Formula, Space group, Case, Theory, Remark, Formation energy [eV]
4H-SiC, P6_3mc, "neutral cobalt interstitial defect (Co_i), 72-atom host supercell, chemical potentials taken from the elemental phases", r²SCAN, -, 5.39
TiCu3S4, P-43m, "neutral Ti vacancy, 32-atom cell, from the pure elements", HSE, doubtful: it includes the strain energy of another functional's geometry, 6.65
Ta4W3Mo4, C2/m, "neutral tungsten vacancy (V_W) (next to 4 Mo, 2 Ta and 2 W), 44-atom host supercell, chemical potentials taken from the elemental phases", HSE, doubtful: it includes the strain energy of another functional's geometry, 4.71
Hf2ZrSn2S10, Cm, "neutral zirconium antisite on the tin site (Zr_Sn) (site 2 of 2), 30-atom host supercell, chemical potentials taken from the elemental phases", SevenNet-0+D3(BJ) (machine-learned potential), -, -3.18